r2SCAN, with independent particles gives W2CuGa2Al3 (P-4m2) (gap: HSE06, wavelength: 365, period: 100, width: 30, height: 150) a film refractive index at 365 nm of 4.26 and a film extinction coefficient at 365 nm of 2.70.
r2SCAN+U gives MnPdPt2O6 (Cmmm) (temperature: 300, grain: 100) a Γ_4ph/Γ_total of heat-carrying phonons at 300 K (r2SCAN+U, BTE) of 9.0 % and a MFP above which phonons contribute half of κ_L at 300 K from the Boltzmann transport equation with r²SCAN+U of 148.7 nm.
r2SCAN meta-GGA predicts that the GeMoN2S (11-20) surface (P3m1, No. 156) has an E_surf of 2.3 J m⁻².
HSE06 hybrid DFT predicts that AlBO3 (P6322, No. 182) (temperature: 300, grain: 20) has a maximum directional lattice thermal conductivity κ_lat at T = 300 K (BTE with HSE06 force constants) of 29.43 W/(m K), an isotopically pure mean κ_L at 300 K (HSE06, BTE) of 28.68 W/(m K), a relative weight of the four-phonon channel in the scattering of phonons that carry heat, from HSE06-based Boltzmann transport at 300 K of 3.3 %, a mean free path above which phonons carry half of the heat at 300 K (Boltzmann transport, HSE06) of 31.2 nm, an a-axis lattice thermal conductivity at 300 K (BTE, HSE06) of 27.83 W/(m K) and a HSE06 phonon thermal conductivity in the b direction at 300 K from Boltzmann transport theory of 27.83 W/(m K).